{"compound": "Ta2AlC", "space_group": "P6_3/mmc", "system": "Cl at a vacancy trap on the Al sublattice", "method": "r2SCAN+rVV10 on rescaled r2SCAN geometries", "remark": "not checked against measurements", "log10 of the vacancy concentration per host atom required to trap 50% of the Cl at 100 °C": -33.3, "log10 of the vacancy concentration per host atom required to trap 50% of the Cl at 400 °C": -18.8, "log10 of the vacancy concentration per host atom required to trap 50% of the Cl at 800 °C": -12.1}
{"compound": "RuTi", "space_group": "Pm-3m", "system": "Cl at a vacancy trap on the Ru sublattice", "method": "PBEsol on rescaled r2SCAN geometries", "remark": "not checked against measurements", "log10 of the vacancy concentration per host atom required to trap 50% of the Cl at 100 °C": -63.5, "log10 of the vacancy concentration per host atom required to trap 50% of the Cl at 400 °C": -35.6, "log10 of the vacancy concentration per host atom required to trap 50% of the Cl at 800 °C": -22.7}
{"compound": "NbN", "space_group": "P-6m2", "system": "Cl at a vacancy trap on the Nb sublattice", "method": "DFT (r2SCAN)", "remark": "not checked against measurements; the small cell strains the interstitial, raising its energy", "log10 of the vacancy concentration per host atom required to trap 50% of the Cl at 100 °C": -66.4, "log10 of the vacancy concentration per host atom required to trap 50% of the Cl at 400 °C": -37.0, "log10 of the vacancy concentration per host atom required to trap 50% of the Cl at 800 °C": -23.4}
{"compound": "HfN", "space_group": "Fm-3m", "system": "Cl at a vacancy trap on the Hf sublattice", "method": "r2SCAN+rVV10 on rescaled r2SCAN geometries", "remark": "not checked against measurements; the small cell strains the interstitial, raising its energy", "log10 of the vacancy concentration per host atom required to trap 50% of the Cl at 100 °C": -55.7, "log10 of the vacancy concentration per host atom required to trap 50% of the Cl at 400 °C": -31.1, "log10 of the vacancy concentration per host atom required to trap 50% of the Cl at 800 °C": -19.7}